Computed values

## H$_{2}$V$_{2}$O$_{5}$ [C2/m]
LDA results
density of states within about 0.2 eV of the Fermi level: 0.300 states/eV per atom
spin polarisation near the Fermi level: 97.08 %
largest spin moment on one atom: 1.095 μB

## IrHf$_{2}$Si$_{2}$(100) [Immm], 7.5 Å thick layer
LDA results
density of states within about 0.2 eV of the Fermi level: 0.711 states/eV per atom

## Cr$_{2}$La$_{2}$CSi$_{2}$ [I4/mmm]
PBEsol results
density of states within about 0.2 eV of the Fermi level: 0.917 states/eV per atom
shear modulus (Hill average): 53.13 GPa
Young's modulus (Hill average): 124.6 GPa
elastic constant C11: 254.0 GPa
elastic constant C12: 47.89 GPa
elastic constant C13: 16.27 GPa

## AlAu$_{4}$Ti$_{3}$(100) [I4/mmm], 11.0 Å thick layer
PBEsol results
density of states within about 0.2 eV of the Fermi level: 0.940 states/eV per atom
spin polarisation near the Fermi level: 5.86 %
largest spin moment on one atom: 0.868 μB

## Al$_{2}$Y$_{6}$N(111) [Fm$\bar{3}$m], 16.4 Å thick layer
PBEsol results
density of states within about 0.2 eV of the Fermi level: 0.912 states/eV per atom

## NiPd$_{2}$Sc$_{3}$(10$\bar{1}$0) [P$\bar{3}$m1], 7.9 Å thick layer
r2SCAN+rVV10 results
density of states within about 0.2 eV of the Fermi level: 0.829 states/eV per atom

## B1 yttrium antimonide(001), 12.2 Å thick layer
HSE06 results
density of states within about 0.2 eV of the Fermi level: 0.063 states/eV per atom

## Ni$_{5}$Pd$_{4}$Fe$_{4}$, thin (100)-oriented layer, with a thickness of about 9 Å, orientation given in the ordered crystal's own axes
r2SCAN results
density of states within about 0.2 eV of the Fermi level: 0.594 states/eV per atom
spin polarisation near the Fermi level: -63.64 %
largest spin moment on one atom: 3.399 μB

## Co$_{3}$Fe$_{4}$(0001) [R$\bar{3}$m], 11.3 Å thick layer
HSEsol results
density of states within about 0.2 eV of the Fermi level: 0.205 states/eV per atom
spin polarisation near the Fermi level: 33.74 %
largest spin moment on one atom: 3.418 μB

## NiIrTiSc(110) [F$\bar{4}$3m], 10.9 Å thick layer
LDA results
density of states within about 0.2 eV of the Fermi level: 0.816 states/eV per atom

## ZnCaBa$_{4}$(110) [P4/mmm], 8.7 Å thick layer
HSE06 results
density of states within about 0.2 eV of the Fermi level: 0.938 states/eV per atom

## AgPt$_{2}$(10$\bar{1}$1) [P$\bar{3}$m1], 13.6 Å thick layer
optB88-vdW results
density of states within about 0.2 eV of the Fermi level: 1.042 states/eV per atom

## GaSb (gallium antimonide) [I$\bar{4}$m2], (100) surface plane, 5.5 Å thick layer
HSEsol results
remark: doubtful
density of states within about 0.2 eV of the Fermi level: 0.282 states/eV per atom

## MnBaP [P4/nmm]
r2SCAN results
density of states within about 0.2 eV of the Fermi level: 0.551 states/eV per atom
spin polarisation near the Fermi level: -32.04 %
largest spin moment on one atom: 2.038 μB

## CuPdZrMg [F$\bar{4}$3m]
HSE06 results
density of states within about 0.2 eV of the Fermi level: 0.689 states/eV per atom
mean Fermi velocity: 4.596 10⁵ m/s

## ScCaSb(001) [I4/mmm], 16.0 Å thick layer
LDA results
density of states within about 0.2 eV of the Fermi level: 1.229 states/eV per atom

## CaPdAuGa2, (100) film, about 8 Å thick (on the ordered crystal's own axes)
WC results
remark: doubtful
density of states within about 0.2 eV of the Fermi level: 0.637 states/eV per atom

## NiMgSi(010) [Pnma], 7.9 Å thick layer
r2SCAN results
density of states within about 0.2 eV of the Fermi level: 0.409 states/eV per atom

## PtMg$_{2}$SrSi(100) [I4mm], 11.0 Å thick layer
PBEsol results
density of states within about 0.2 eV of the Fermi level: 0.569 states/eV per atom

## GaPt$_{2}$CaSi [P4/nmm]
HSE12s results
density of states within about 0.2 eV of the Fermi level: 0.453 states/eV per atom

## InCaF$_{6}$, thin (001)-oriented layer, approx. thickness 13 Å, Cl instead of the outermost F
HSE06 results
density of states within about 0.2 eV of the Fermi level: 1.224 states/eV per atom

## AlGa$_{3}$La(100) [I4mm], 11.2 Å thick layer
r2SCAN results
density of states within about 0.2 eV of the Fermi level: 0.314 states/eV per atom

## AuIr$_{2}$La$_{3}$Mg$_{3}$(10$\bar{1}$0) [P$\bar{6}$2m], 6.5 Å thick layer
SOGGA results
density of states within about 0.2 eV of the Fermi level: 0.668 states/eV per atom

## NiTa$_{4}$P(101) [P4/mcc], 5.7 Å thick layer
LDA results
density of states within about 0.2 eV of the Fermi level: 1.092 states/eV per atom

## PdRhLa$_{2}$Ge$_{4}$(110) [Amm2], 4.6 Å thick layer
HSE06 results
density of states within about 0.2 eV of the Fermi level: 0.477 states/eV per atom

## RhNb$_{2}$(101) [I4/mcm], 8.0 Å thick layer
r2SCAN results
density of states within about 0.2 eV of the Fermi level: 1.133 states/eV per atom

## Ga$_{5}$AgMg$_{4}$(101) [P4/mmm], 11.9 Å thick layer
PBEsol results
density of states within about 0.2 eV of the Fermi level: 0.332 states/eV per atom

## rock-salt GaP [Fm-3m]
r2SCAN results
density of states within about 0.2 eV of the Fermi level: 0.512 states/eV per atom
mean Fermi velocity: 8.159 10⁵ m/s

## Ni$_{2}$IrLa(11$\bar{2}$0) [R3m], 8.4 Å thick layer
PBEsol results
density of states within about 0.2 eV of the Fermi level: 1.183 states/eV per atom

## Cu$_{3}$Ag$_{2}$(10$\bar{1}$1) [R$\bar{3}$m], 9.4 Å thick layer
r2SCAN+D4 results
density of states within about 0.2 eV of the Fermi level: 0.266 states/eV per atom

## InAu$_{2}$La [P6$_{3}$/mmc]
HSE06 results
density of states within about 0.2 eV of the Fermi level: 0.501 states/eV per atom

## Pt$_{2}$YSi(100) [Pnma], 7.3 Å thick layer
HSE06 results
density of states within about 0.2 eV of the Fermi level: 0.550 states/eV per atom